{"compound": "bare (110) face of tungsten", "system": "WCl5 adsorbed on a full inhibitor layer of butanethiol (bound by BuSH → C4H9S* + ½ H2; 6.1 per nm²), 1.48 nm² cell, gas at 10 Pa", "method": "transition-state theory on optB88-vdW//r²SCAN+rVV10", "remark": "not checked against measurements; the adsorbed precursor is ionized, so this holds only at about one per cell; with estimated vibrations", "common logarithm of the fraction of sites occupied by the intact molecule at equilibrium at 400 °C, disregarding reactions": -5.2}
{"compound": "bare (111) face of copper", "system": "tricarbonyl(trimethylenemethane)ruthenium adsorbed on a full inhibitor layer of butanoic acid (bound by nPrCOOH → C4H7O2* + ½ H2; 6.1 per nm²), less one molecule per cell,, 1.48 nm² cell, gas at 10 Pa", "method": "transition-state theory on optB88-vdW//r²SCAN+rVV10", "remark": "not checked against measurements; with estimated vibrations", "common logarithm of the fraction of sites occupied by the intact molecule at equilibrium at 250 °C, disregarding reactions": -9.3}
{"compound": "bare TiN(100)", "system": "MoCl5 adsorbed on a full inhibitor layer of p-toluidine (bound by toluidine → C7H8N* + ½ H2; 5.6 per nm²), 1.78 nm² cell, gas at 10 Pa", "method": "transition-state theory on r²SCAN+rVV10", "remark": "not checked against measurements; the adsorbed precursor is ionized, so this holds only at about one per cell; with estimated vibrations", "common logarithm of the fraction of sites occupied by the intact molecule at equilibrium at 400 °C, disregarding reactions": -3.8}
{"compound": "hydroxylated (0001) surface of hexagonal La2O3 with 10.0 OH groups per nm²", "system": "MoO2Cl2 adsorbed on a full inhibitor layer of butanethiol (bound by BuSH + OH* → C4H9S* + H2O; 5.8 per nm²), less one molecule per cell,, 1.20 nm² cell, gas at 10 Pa", "method": "transition-state theory on r²SCAN+rVV10", "remark": "not checked against measurements; the slab has a lower form; the surface has many forms, and lower ones may exist; with estimated vibrations", "common logarithm of the fraction of sites occupied by the intact molecule at equilibrium at 400 °C, disregarding reactions": -9.5}